DFT results

According to rev-vdW-DF2, the reaction Ni(CH2CHCH)* → Ni* + CH2CHCH* on Ni-terminated δ-Ni2Si(100) (axes b < a < c) precovered with 8.6 SiCl per nm² (supercell area of 1.05 nm²) (remark: the layer has a lower arrangement that the search missed; the barrier may be far too high, as the path may not begin at the reactant's lowest pose; the saddle has no imaginary mode on a rigid slab; the layer rearranges into a higher form than its reference, and a lower one may exist) has a Ni-C bond length in the transition state (breaking bond) of 2.63 Å, a Bader charge on the adsorbate in the transition state (net) of -0.76 e and a change in forward activation energy on including zero-point energy of -0.04 eV.